First-principles data

We ran PBEsol+DMFT on half-Heusler ZrNiBi and found that its largest lasting magnetic moment of any d shell in the paramagnetic regime is 0.035 μ_B and its maximum equal-time d-shell moment is 0.967 μ_B.
When Fe13Co2Ni (space group P4/mmm, tetragonal) is calculated with PBEsol+DMFT, the largest lasting magnetic moment of any d shell in the paramagnetic regime is 2.101 μ_B and the maximum equal-time d-shell moment is 2.507 μ_B.
We ran PBEsol+DMFT on the (10-10) Mg4Rh2Ag3 surface (space group P-3m1, trigonal) (slab thickness = 3.8 Å) and found that its largest lasting magnetic moment of any d shell in the paramagnetic regime is 0.039 μ_B, its maximum equal-time d-shell moment is 0.888 μ_B and its quasiparticle mass renormalization is 1.039.
We ran PBEsol+DMFT on the (001) pyrite-type FeTe2 surface (space group Pa-3, cubic) (slab thickness = 12.4 Å) and found that its largest lasting magnetic moment of any d shell in the paramagnetic regime is 1.462 μ_B and its maximum equal-time d-shell moment is 2.055 μ_B.
When a neutral vacancy on the vanadium sublattice in V3FeGaSe8 (space group R3m, rhombohedral) (26-atom simulation cell) is calculated with PBEsol+DMFT (remark: doubtful: the cells may differ in a second way, such as a distortion that only some of them made, so their differences needn't come from the stated change), the largest lasting magnetic moment of any d shell in the paramagnetic regime is 1.865 μ_B and the maximum equal-time d-shell moment is 2.338 μ_B.
We ran PBEsol+DMFT on As substituting for Cu in LaCuO3 (space group R-3c) (12.5% As) and found that its largest lasting magnetic moment of any d shell in the paramagnetic regime is 0.373 μ_B and its maximum equal-time d-shell moment is 0.963 μ_B.
When H on the O site (4-fold site) in NiCu3O6 (space group Cmmm, orthorhombic) (on 1 of 18 sublattice sites) is calculated with PBEsol+DMFT, the largest lasting magnetic moment of any d shell in the paramagnetic regime is 1.051 μ_B and the maximum equal-time d-shell moment is 1.494 μ_B.
When vanadium on the Pb site in PbSe2 (space group I4/mcm, tetragonal) (6.25% V doping) is calculated with PBEsol+DMFT, the largest lasting magnetic moment of any d shell in the paramagnetic regime is 2.953 μ_B and the maximum equal-time d-shell moment is 3.171 μ_B.
We ran PBEsol+DMFT on Ca2MnSbO6 (space group C2/m, monoclinic) (remark: not the ground state) and found that its largest lasting magnetic moment of any d shell in the paramagnetic regime is 3.888 μ_B and its maximum equal-time d-shell moment is 3.967 μ_B.
When inverse Heusler Fe2CoAl is calculated with PBEsol+DMFT, the largest lasting magnetic moment of any d shell in the paramagnetic regime is 2.331 μ_B and the maximum equal-time d-shell moment is 2.614 μ_B.
When La2MnGaO6 (space group R-3) is calculated with PBEsol+DMFT, the largest lasting magnetic moment of any d shell in the paramagnetic regime is 3.839 μ_B and the maximum equal-time d-shell moment is 3.925 μ_B.
When Hf on the Ni site in NiO (space group R-3m, rhombohedral) (on 1 of 14 sublattice sites) is calculated with PBEsol+DMFT, the largest lasting magnetic moment of any d shell in the paramagnetic regime is 1.888 μ_B and the maximum equal-time d-shell moment is 1.917 μ_B.
We ran PBEsol+DMFT on a neutral B-on-Si antisite in Mo4MnB2Si (space group Fmmm) (32-atom cell) (remark: not the ground state) and found that its largest lasting magnetic moment of any d shell in the paramagnetic regime is 1.942 μ_B and its maximum equal-time d-shell moment is 2.583 μ_B.
When MnTiVS4 (space group Cm, monoclinic) is calculated with PBEsol+DMFT, the largest lasting magnetic moment of any d shell in the paramagnetic regime is 1.876 μ_B and the maximum equal-time d-shell moment is 2.399 μ_B.
When B2 TiCo is calculated with PBEsol+DMFT, the largest lasting magnetic moment of any d shell in the paramagnetic regime is 0.500 μ_B and the maximum equal-time d-shell moment is 1.627 μ_B.
We ran PBEsol+DMFT on Rh2Ni (space group Pmmn, orthorhombic) and found that its largest lasting magnetic moment of any d shell in the paramagnetic regime is 0.265 μ_B, its maximum equal-time d-shell moment is 1.317 μ_B and its quasiparticle mass renormalization is 1.524.